barium nickel vanadate (#148) by PBEsol+DMFT => largest local d moment surviving at long times in the paramagnet 1.836 Bohr magnetons, highest instantaneous on-site magnetic moment of the d electrons 1.886 Bohr magnetons
PtNi2Cu3 (#6) by PBEsol+DMFT => largest local d moment surviving at long times in the paramagnet 0.305 Bohr magnetons, highest instantaneous on-site magnetic moment of the d electrons 1.019 Bohr magnetons, quasiparticle mass renormalization 1.855
LaRhAsO (P4/nmm) by PBEsol+DMFT => largest local d moment surviving at long times in the paramagnet 0.130 Bohr magnetons, highest instantaneous on-site magnetic moment of the d electrons 1.206 Bohr magnetons
V2WMoTe8 (P3m1) by PBEsol+DMFT => largest local d moment surviving at long times in the paramagnet 0.783 Bohr magnetons, highest instantaneous on-site magnetic moment of the d electrons 2.007 Bohr magnetons
MnFePdNi (#8) by PBEsol+DMFT => largest local d moment surviving at long times in the paramagnet 2.478 Bohr magnetons, highest instantaneous on-site magnetic moment of the d electrons 3.028 Bohr magnetons
Mn3FeAl4 (#123) by PBEsol+DMFT => largest local d moment surviving at long times in the paramagnet 2.104 Bohr magnetons, highest instantaneous on-site magnetic moment of the d electrons 2.651 Bohr magnetons
titanium dioxide-II (#60), substitutional Cu impurity at the Ti site (Cu_{Ti}), 25% Cu doping by PBEsol+DMFT => largest local d moment surviving at long times in the paramagnet 0.350 Bohr magnetons, highest instantaneous on-site magnetic moment of the d electrons 0.986 Bohr magnetons
Zr2Co12P7 (#174), substitutional B impurity at the P site (B_{P}) (site 1 of 3), 1 out of 14 by PBEsol+DMFT => largest local d moment surviving at long times in the paramagnet 0.453 Bohr magnetons, highest instantaneous on-site magnetic moment of the d electrons 1.458 Bohr magnetons
GdCo9Si2 (#141), substitutional Pd impurity at the Co site (Pd_{Co}) (12-fold site), 1 out of 18 by PBEsol+DMFT => largest local d moment surviving at long times in the paramagnet 0.414 Bohr magnetons, highest instantaneous on-site magnetic moment of the d electrons 1.482 Bohr magnetons
TaCrAlC (#187), neutral vacant Al site (Va_{Al}) (next to 6 Al and 6 Ta), calculated in a cell of 32 atoms by PBEsol+DMFT => largest local d moment surviving at long times in the paramagnet 0.479 Bohr magnetons, highest instantaneous on-site magnetic moment of the d electrons 2.001 Bohr magnetons
zinc-blende cadmium sulphide, substitutional vanadium impurity at the Cd site, 1 out of 16 by PBEsol+DMFT => largest local d moment surviving at long times in the paramagnet 2.858 Bohr magnetons, highest instantaneous on-site magnetic moment of the d electrons 2.983 Bohr magnetons
Mg2Nb2O7 (#12), (110) surface, slab thickness = 5.2 Å by PBEsol+DMFT => largest local d moment surviving at long times in the paramagnet 0.000 Bohr magnetons, highest instantaneous on-site magnetic moment of the d electrons 1.384 Bohr magnetons
MnNi2Al3 (#123), substitutional Tl impurity at the Al site (Tl_{Al}) (13-fold site), 1 out of 12 by PBEsol+DMFT => largest local d moment surviving at long times in the paramagnet 2.776 Bohr magnetons, highest instantaneous on-site magnetic moment of the d electrons 3.120 Bohr magnetons
CrCo2 (Cmcm), (001) surface, 5.9 Å film by PBEsol+DMFT => largest local d moment surviving at long times in the paramagnet 1.040 Bohr magnetons, highest instantaneous on-site magnetic moment of the d electrons 2.433 Bohr magnetons, quasiparticle mass renormalization 1.827
CoCrP2 (#26), (110) surface, slab thickness = 8.2 Å by PBEsol+DMFT => largest local d moment surviving at long times in the paramagnet 2.052 Bohr magnetons, highest instantaneous on-site magnetic moment of the d electrons 2.731 Bohr magnetons
MnGaAl (#131), neutral Ga antisite on the Mn site (Ga_{Mn}), calculated in a cell of 24 atoms by PBEsol+DMFT => largest local d moment surviving at long times in the paramagnet 1.440 Bohr magnetons, highest instantaneous on-site magnetic moment of the d electrons 2.342 Bohr magnetons
LaCrP2O8 (#147), neutral interstitial H atom (H_{i}), calculated in a cell of 36 atoms by PBEsol+DMFT => largest local d moment surviving at long times in the paramagnet 3.904 Bohr magnetons, highest instantaneous on-site magnetic moment of the d electrons 3.954 Bohr magnetons
Fe2Nb2O7 (#12), (010) surface, slab thickness = 8.1 Å by PBEsol+DMFT => largest local d moment surviving at long times in the paramagnet 3.852 Bohr magnetons, highest instantaneous on-site magnetic moment of the d electrons 3.875 Bohr magnetons
NiAuSnSb (#156), (11-20) surface, slab thickness = 4.1 Å by PBEsol+DMFT => largest local d moment surviving at long times in the paramagnet 0.063 Bohr magnetons, highest instantaneous on-site magnetic moment of the d electrons 0.967 Bohr magnetons, quasiparticle mass renormalization 1.139
Ba2LaRuO6 (#2) by PBEsol+DMFT (remark: not the ground state) => largest local d moment surviving at long times in the paramagnet 2.399 Bohr magnetons, highest instantaneous on-site magnetic moment of the d electrons 2.712 Bohr magnetons
mercury chromite (#227), substitutional In impurity at the Hg site (In_{Hg}), 1 out of 4 by PBEsol+DMFT => largest local d moment surviving at long times in the paramagnet 2.941 Bohr magnetons, highest instantaneous on-site magnetic moment of the d electrons 3.071 Bohr magnetons
TiSnPtSe6 (P312), sheet, 1 layer by PBEsol+DMFT => largest local d moment surviving at long times in the paramagnet 0.045 Bohr magnetons, highest instantaneous on-site magnetic moment of the d electrons 1.414 Bohr magnetons
osbornite (titanium nitride), substitutional Ga impurity at the Ti site (Ga_{Ti}), 1 out of 16 by PBEsol+DMFT => largest local d moment surviving at long times in the paramagnet 0.103 Bohr magnetons, highest instantaneous on-site magnetic moment of the d electrons 1.435 Bohr magnetons
Co3Si (Cmcm), (001) surface, 7.3 Å film by PBEsol+DMFT => largest local d moment surviving at long times in the paramagnet 1.506 Bohr magnetons, highest instantaneous on-site magnetic moment of the d electrons 1.826 Bohr magnetons, quasiparticle mass renormalization 3.060
SrRu2SiP (#107), substitutional Mn impurity at the Ru site (Mn_{Ru}), 1 out of 10 by PBEsol+DMFT => largest local d moment surviving at long times in the paramagnet 1.402 Bohr magnetons, highest instantaneous on-site magnetic moment of the d electrons 2.300 Bohr magnetons
CoTeMoO6 (#18) by PBEsol+DMFT (remark: not the ground state) => largest local d moment surviving at long times in the paramagnet 2.876 Bohr magnetons, highest instantaneous on-site magnetic moment of the d electrons 2.899 Bohr magnetons
Al2MnWO8 (#65), (010) surface, slab thickness = 9.7 Å by PBEsol+DMFT => largest local d moment surviving at long times in the paramagnet 2.974 Bohr magnetons, highest instantaneous on-site magnetic moment of the d electrons 3.179 Bohr magnetons
Al2Co2Ni2CuAg (#65) by PBEsol+DMFT => largest local d moment surviving at long times in the paramagnet 0.599 Bohr magnetons, highest instantaneous on-site magnetic moment of the d electrons 1.471 Bohr magnetons, quasiparticle mass renormalization 1.915
gallium(II) sulfide (#166), substitutional Cr impurity at the S site (Cr_{S}), 12.5% Cr doping by PBEsol+DMFT => largest local d moment surviving at long times in the paramagnet 4.428 Bohr magnetons, highest instantaneous on-site magnetic moment of the d electrons 4.501 Bohr magnetons
nickel monoboride (#63), substitutional In impurity at the Ni site (In_{Ni}), 1 out of 12 by PBEsol+DMFT => largest local d moment surviving at long times in the paramagnet 0.055 Bohr magnetons, highest instantaneous on-site magnetic moment of the d electrons 1.059 Bohr magnetons
CaFe2Al3 (#63), neutral vacant Ca site (Va_{Ca}), calculated in a cell of 24 atoms by PBEsol+DMFT => largest local d moment surviving at long times in the paramagnet 0.962 Bohr magnetons, highest instantaneous on-site magnetic moment of the d electrons 1.910 Bohr magnetons
Mo3VTe8 (#187), substitutional Se impurity at the Te site (Se_{Te}) (site 3 of 4), 1 out of 24 by PBEsol+DMFT => largest local d moment surviving at long times in the paramagnet 0.772 Bohr magnetons, highest instantaneous on-site magnetic moment of the d electrons 2.006 Bohr magnetons